Computed values

## LiGdSe₂ (R3̄m)
r²SCAN + spin-orbit coupling results
magnetic anisotropy constant K: 0.14 MJ/m³
magnetocrystalline anisotropy (MCA): 0.085 meV per magnetic atom

## K₂Hg₂CdTe₄ (C2/m)
r²SCAN+rVV10 results
electric field gradient Vzz at Hg: 16.4 ×10²¹ V/m²
Hg quadrupolar asymmetry parameter ηQ: 0.85

## Ti4Mn3Pt (Pmmm)
r²SCAN results
spin wave (SW) bandwidth WSW: 430 meV

## CNAS (Ca₃Al₃NbSi₂O₁₄), W_Nb defect
r²SCAN with HSE06 band edges results
full width at half maximum of the emission band at room temperature for hole capture at charge 0: 0.75 eV

## PtTiO₄ (I4₁md)
r²SCAN results
298 K rms displacement ⟨u_c²⟩^(1/2) of platinum atoms: 0.044 Å
Pt RMS displacement ⊥ c at 298 K: 0.048 Å
298 K rms displacement ⟨u_c²⟩^(1/2) of titanium atoms: 0.064 Å
Ti RMS displacement ⊥ c at 298 K: 0.073 Å
298 K rms displacement ⟨u_c²⟩^(1/2) of oxygen atoms: 0.061 Å
O RMS displacement ⊥ c at 298 K: 0.077 Å

## Cu₂Hg₀.₇₅Fe₀.₂₅GeS₄ (I4̄2m), random solid solution
r²SCAN results
ΔE_mix: 2.5 meV atom⁻¹
net spin moment ms: 0.00 μB per atom

## Sr₅Ir₃O₁₂ (P6̄2m), 193Ir nuclear gamma resonance (NGR) spectrum
r²SCAN results
quadrupole splitting ΔEQ of Ir: 1.16 mm/s
electric field gradient Vzz at Ir: 7.19 ×10²¹ V/m²
Ir quadrupolar asymmetry parameter ηQ: 0.53

## MgNiO₃ (R3̄), holes in the valence band
HSE06 + spin-orbit coupling results
remark: The holes are so heavy that they may hop rather than move in bands, which the calculation assumes
absolute Seebeck coefficient S(T = 300 K) at doping level N = 1e+18 cm⁻³: 846 uV/K
absolute Seebeck coefficient S(T = 300 K) at doping level N = 1e+19 cm⁻³: 647 uV/K
absolute Seebeck coefficient S(T = 300 K) at doping level N = 1e+20 cm⁻³: 449 uV/K
absolute Seebeck coefficient S(T = 300 K) at doping level N = 1e+21 cm⁻³: 254 uV/K

## Sr₂NbN₃ (C2/c), Nb_Sr defect, site 8f at 0.23 0.12 0.42, in the growth that favours it most
r²SCAN with HSE06 band edges results
defect formation energy of the +1 charge state for EF at the valence band edge: 0.39 eV

## Rb₂Ho₂NpSe₆ (C2/m)
r²SCAN+rVV10 results
remark: 4f levels left out
calculated band gap with SOC: 1.31 eV

## hexagonal GeSb₄Te₇, holes in the valence band
HSE06 + spin-orbit coupling results
absolute Seebeck coefficient S(T = 300 K) at doping level N = 1e+21 cm⁻³: 10 uV/K

## o-P₂O₅, at 300 K
r²SCAN results
median velocity of phonons carrying heat along the best-conducting direction: 2.4 km s⁻¹

## Tl2OsCl6 (C2/m)
r²SCAN+rVV10 results
effective mass of electrons along the crystallographic b axis: 2.2 m_e
electron mass parallel to the c-axis: 3.0 m_e

## PdPt₂ (I4/mmm)
r²SCAN results
universal anisotropy factor AU: 0.73

## La₅IrAu₂N (Cmc2₁), 193Ir nuclear gamma resonance (NGR) spectrum
r²SCAN results
quadrupole splitting ΔEQ of Ir: -1.08 mm/s
electric field gradient Vzz at Ir: -6.92 ×10²¹ V/m²
Ir quadrupolar asymmetry parameter ηQ: 0.26

## Rb₂AlTe₃O₁₂ (R3̄m)
r²SCAN results
spin-wave stiffness: 522 meV Å²
exchange stiffness parameter: 0.83 pJ/m

## SrHgTc₂O₈ (P3̄m1)
r²SCAN+rVV10 results
electric field gradient Vzz at Hg: 0.54 ×10²¹ V/m²
Hg quadrupolar asymmetry parameter ηQ: 0.00

## Cd5OS4 (I-4m2), S on O's site, in the growth that favours it most
r²SCAN with HSE06 band edges results
remark: Its formation energy is below zero at every Fermi level, so either the crystal takes up this defect in bulk, or a competing phase that would limit it isn't listed
defect formation energy of the +1 charge state for EF at the valence band edge: -0.42 eV
defect formation energy of the 0 charge state for EF at the valence band edge: -0.25 eV

## Ba₃LaIrO₆ (R3̄c)
r²SCAN results
electron polaron effective mass: 3.1 m_e

## ordered Ba₁.₅Sr₁.₅SbN (P6₃/mmc), Sb_N defect, in the growth that favours it most
r²SCAN+rVV10 with HSE06 band edges results
formation energy ΔEf with the Fermi level at the center of the bandgap: 3.37 eV

## K2NiF4-type Ca2SiO4 (I4/mmm), Cl on O's site, site 4e at 0 0 0.16, in the growth that favours it most
r²SCAN with HSE06 band edges results
remark: further charges may be stable
defect formation energy of the +1 charge state for EF at the valence band edge: -0.89 eV

## BaPt₂CuZn₄ (R3̄m)
r²SCAN results
electric field gradient Vzz at Pt: 6.16 ×10²¹ V/m²
Pt quadrupolar asymmetry parameter ηQ: 0.00

## MgZn2-type SmRu₂
r²SCAN results
universal anisotropy factor AU: 0.34

## CaPdAu (Imma), 197Au nuclear gamma resonance (NGR) spectrum
r²SCAN results
quadrupole splitting ΔEQ of Au: -3.18 mm/s
electric field gradient Vzz at Au: -30.0 ×10²¹ V/m²
Au quadrupolar asymmetry parameter ηQ: 0.00

## Mg₂Ir₂In (P4/mbm)
r²SCAN results
electric field gradient Vzz at Ir: 9.58 ×10²¹ V/m²
Ir quadrupolar asymmetry parameter ηQ: 0.02

## CoNi₉Sb₂ (P4/mmm)
r²SCAN + spin-orbit coupling results
orbital magnetic moment of cobalt with spins along c: 0.083 μ_B
Co orbital moment for magnetization along the a axis: 0.080 μ_B

## VCoPt₂ (P4/mmm)
r²SCAN results
Co quadrupolar coupling constant CQ (absolute value): 0.614 MHz
maximum cobalt nuclear quadrupole resonance (NQR) frequency: 0.132 MHz
electric field gradient Vzz at Pt: 8.04 ×10²¹ V/m²
Pt quadrupolar asymmetry parameter ηQ: 0.28

## TiFeCo2Ir2Ga2 (P-4m2)
r²SCAN + spin-orbit coupling results
orbital magnetic moment of iron with spins along c: 0.084 μ_B
orbital magnetic moment of cobalt with spins along c: 0.023 μ_B
Ti orbital moment for magnetization along the a axis: -0.011 μ_B
Fe orbital moment for magnetization along the a axis: 0.087 μ_B

## RbNaAgP (P2₁/m)
r²SCAN+rVV10 shifted to the HSE06 gap results
589 nm absorption coefficient due to k-conserving transitions: 13 per μm

## GdIrGe2 (Immm)
r²SCAN results
electric field gradient Vzz at Ir: -16.1 ×10²¹ V/m²
Ir quadrupolar asymmetry parameter ηQ: 0.84
Ir quadrupolar coupling constant CQ (absolute value): 317 MHz
maximum iridium nuclear quadrupole resonance (NQR) frequency: 176 MHz

## NiCu₃ (R3̄m)
r²SCAN + spin-orbit coupling results
magnetic anisotropy constant K: 0.048 MJ/m³
magnetocrystalline anisotropy (MCA): 0.013 meV per magnetic atom

## Ba₂GaNbO₆ (Fm3̄m), Nb_Ga defect, in the growth that favours it most
r²SCAN with HSE06 band edges results
remark: further charges may be stable
defect formation energy of the +2 charge state for EF at the valence band edge: -6.58 eV
defect formation energy of the +1 charge state for EF at the valence band edge: -2.70 eV
defect formation energy of the 0 charge state for EF at the valence band edge: 1.25 eV
defect formation energy of the -1 charge state for EF at the valence band edge: 5.25 eV